Simulation summary

1. dissociation of an isolated CFBr molecule into CBr and F⁻ upon capture of a free electron: PBE0-D3(BJ)//ωB97X-D3(BJ) (remark: not checked against measurements) thermochemical threshold at 0 K 1.72 eV
2. tetragonal (P42/nmc) HfO2:V,N with V at a cation-site fraction of 12.5% and N at an anion-site fraction of 6.25%, fully relaxed Hf28V4O60N4 supercell, one special quasi-random structure: r2SCAN+rVV10 (remark: the tetragonal cell is distorted, and is tetragonal only on average) Bader charge of V (average) 2.21 e, Bader charge of Hf (average) 2.73 e, Bader charge of O (average) -1.33 e, Bader charge of N (average) -1.28 e